First-principles data

GaNbF6 (No. 148) by HSE06 => calculated minimum direct energy gap 4.26 eV, bandgap calculated with spin–orbit coupling (SOC) 4.24 eV
RaRe2O8 (No. 164) by r2SCAN+rVV10 => avg. Bader charge (Ra) 1.79 e, avg. Bader charge (Re) 2.94 e, avg. Bader charge (O) -0.96 e
YZnAl2 (No. 63) by r2SCAN => EFG tensor eigenvalue Vzz for Y -0.35 ×10²¹ V/m², quadrupole asymmetry parameter for yttrium 0.25, EFG tensor eigenvalue Vzz for Zn 2.60 ×10²¹ V/m², quadrupole asymmetry parameter for zinc 0.97, abs(CQ) for Zn 7.68 MHz, Zn NQR frequency ν_NQR (highest line) 2.04 MHz
C20H26O16Zn2 (No. 2) by r2SCAN+rVV10 shifted to the HSE06 gap => refractive index for 589 nm light polarised at an angle of 22° to the a-axis 1.53, refractive index for 589 nm light polarised at an angle of 24° to the b-axis 1.86, refractive index n for 589 nm light polarised at 39° to the c axis 1.86
Sc2TiNbGe2 (P-4m2) by r2SCAN => magnetic moment 0.09 μB/atom
EuMgRuH6 (F-43m) by r2SCAN+U => average spin moment per Eu atom including induced moments 7 μB
SrPd2GeSi (P4/nmm) by r2SCAN => plasma energy 5.02 eV, rms Fermi velocity ⟨v_F²⟩^(1/2) 6.38 ×10⁵ m/s, electrical resistivity times electron MFP 12.7 ×10⁻¹⁶ Ω m², minimum plasma frequency 3.06 eV, ħω_p (max) 5.76 eV, electrical resistivity times electron mean free path (ρ·λ) for transport along the best axis 9.56 ×10⁻¹⁶ Ω m²
CsCuTc2O8 (No. 147) by r2SCAN => m* of holes parallel to the (001) plane 3.9 m0
WCoPt2 (I4/mmm) by r2SCAN => density of states at the Fermi level 0.80 per eV per atom
MgZr2Ni2 (No. 127) by r2SCAN => EFG tensor eigenvalue Vzz for Mg 1.35 ×10²¹ V/m², quadrupole asymmetry parameter for magnesium 0.00, abs(CQ) for Mg 6.50 MHz, Mg NQR frequency ν_NQR (highest line) 1.95 MHz, EFG tensor eigenvalue Vzz for Zr -5.62 ×10²¹ V/m², quadrupole asymmetry parameter for zirconium 0.07
BaSr3Ca2Mo2O12 (No. 160) by r2SCAN => Ba 5p PDOS per atom integrated over occupied states 5.9, occupied Ba 5p band centre relative to the VBM -10.87 eV, Mo 4d PDOS per atom integrated over occupied states 3.3, occupied Mo 4d band centre relative to the VBM -4.15 eV, O 2p PDOS per atom integrated over occupied states 5.1, occupied O 2p band centre relative to the VBM -1.90 eV
La4PdIn12 (Im-3m) by r2SCAN => avg. Bader charge (La) 1.28 e, avg. Bader charge (Pd) -0.80 e, avg. Bader charge (In) -0.36 e
SrLaRh (No. 166) by r2SCAN+rVV10 => avg. Bader charge (Sr) 0.94 e, avg. Bader charge (La) 0.95 e, avg. Bader charge (Rh) -1.89 e
CuSn2S4 (Fd-3m) by r2SCAN => 3d-projected local density of states at the Fermi level per eV per copper atom 0.14, 5s-projected local density of states at the Fermi level per eV per tin atom 0.48, 5p-projected local density of states at the Fermi level per eV per tin atom 0.029, 3p-projected local density of states at the Fermi level per eV per sulfur atom 0.37
Y2Ga (No. 140) by r2SCAN => bandwidth of hyperbolic dispersion 0.00 eV, average imaginary part of the interband relative permittivity (800–2500 nm) 25
AgBi2Se4 (No. 12) by r2SCAN+rVV10 => CIELAB lightness 69, a* value -2, yellowness (b*) -8, chroma in the CIE L*a*b* colour space 8
MnFe (No. 164) by r2SCAN => intensity reflection coefficient at 450 nm 54 %, intensity reflection coefficient at 550 nm 56 %, intensity reflection coefficient at 633 nm 58 %, intensity reflection coefficient at 650 nm 58 %
Sr3BiAs (Pmmn) by r2SCAN+rVV10 => mean Sr Bader volume 22.7 Å3, mean Bi Bader volume 64.1 Å3, mean As Bader volume 47.1 Å3
NaBH4 (Pnma) by r2SCAN + spin-orbit coupling => SOC-induced valence-band spin splitting 0.00 meV, α (VB spin splitting) 0.00 eV Å, conduction-band spin splitting 0.00 meV, k-linear conduction-band spin-splitting coefficient 0.00 eV Å
BaCaAl4 (No. 164) by r2SCAN => EFG tensor eigenvalue Vzz for Ba -1.69 ×10²¹ V/m², quadrupole asymmetry parameter for barium 0.00, abs(CQ) for Ba 9.65 MHz, Ba NQR frequency ν_NQR (highest line) 4.82 MHz, EFG tensor eigenvalue Vzz for Ca 0.44 ×10²¹ V/m², quadrupole asymmetry parameter for calcium 0.00
Sr3Sc2Si3O12 (No. 230) by r2SCAN => avg. Bader charge (Sr) 1.62 e, avg. Bader charge (Sc) 2.15 e, avg. Bader charge (Si) 3.30 e, avg. Bader charge (O) -1.59 e
NaAgZr2F11 (No. 2) by r2SCAN => EFG tensor eigenvalue Vzz for Zr 8.09 ×10²¹ V/m², quadrupole asymmetry parameter for zirconium 0.37, abs(CQ) for Zr 34.4 MHz, Zr NQR frequency ν_NQR (highest line) 10.1 MHz
C15H16N2O3S (No. 2) by r2SCAN+rVV10 => C 2p PDOS per atom integrated over occupied states 2.8, occupied C 2p band centre relative to the VBM -4.98 eV, H 1s PDOS per atom integrated over occupied states 0.7, occupied H 1s band centre relative to the VBM -5.94 eV, O 2p PDOS per atom integrated over occupied states 4.8, occupied O 2p band centre relative to the VBM -4.06 eV
hexagonal La2O3 by GW (G0W0 from r2SCAN) => QP weight at the VBM 0.76, Z(CBM) 0.82